the Rb-Mg-Tl compound Rb2Mg5Tl3 (I4/mmm) was studied in DFT (r2SCAN), where its average Bader charge of Rb equals 0.68 e, its average Bader charge of Mg equals 1.21 e and its average Bader charge of Tl equals -2.47 e.
Within r²SCAN+rVV10, SbICl8 (P4_1) is found to have an average Bader charge of Sb of 2.34 e, an average Bader charge of I of 1.20 e and an average Bader charge of Cl of -0.44 e.
Pa2F9 (protactinium fluoride) (I-43m) was studied in DFT (r2SCAN), where its average Bader charge of Pa equals 3.22 e and its average Bader charge of F equals -0.72 e.
Ti2Rh5Ir (Pbam) was studied in DFT (r2SCAN), where its average Bader charge of Ti equals 1.57 e, its average Bader charge of Rh equals -0.48 e and its average Bader charge of Ir equals -0.75 e.
the Mg-Cu-Zn compound Mg6CuZn (I4/mmm) was studied in DFT (r2SCAN), where its average Bader charge of Mg equals 0.72 e, its average Bader charge of Cu equals -2.19 e and its average Bader charge of Zn equals -2.13 e.
SrMg2ZnSi (I4mm) was studied in DFT (r2SCAN), where its average Bader charge of Sr equals 1.36 e, its average Bader charge of Mg equals 1.38 e, its average Bader charge of Zn equals -1.75 e and its average Bader charge of Si equals -2.36 e.
K2Sb4O11 (C2/m) was studied in DFT (r2SCAN), where its average Bader charge of K equals 0.91 e, its average Bader charge of Sb equals 3.08 e and its average Bader charge of O equals -1.28 e.
sodium triniobate (Ibam) was studied in DFT (r2SCAN), where its average Bader charge of Na equals 0.90 e, its average Bader charge of Nb equals 2.88 e and its average Bader charge of O equals -1.19 e.
Within r²SCAN+U, hexagonal strontium nickelate is found to have an average Bader charge of Sr of 1.68 e, an average Bader charge of Ni of 1.47 e and an average Bader charge of O of -1.05 e.
Within DFT (r2SCAN), Cu2WO5 (copper tungsten oxide) (C2/m) is found to have an average Bader charge of Cu of 1.25 e, an average Bader charge of W of 2.93 e and an average Bader charge of O of -1.09 e.
CuFeCrO4 (copper iron chromium oxide) (P4_122) was studied in r²SCAN+U, where its average Bader charge of Cu equals 1.24 e, its average Bader charge of Fe equals 1.82 e, its average Bader charge of Cr equals 1.88 e and its average Bader charge of O equals -1.24 e.
Within DFT (r2SCAN), YSc2AuO (P4/mmm) is found to have an average Bader charge of Y of 1.62 e, an average Bader charge of Sc of 1.45 e, an average Bader charge of Au of -2.94 e and an average Bader charge of O of -1.59 e.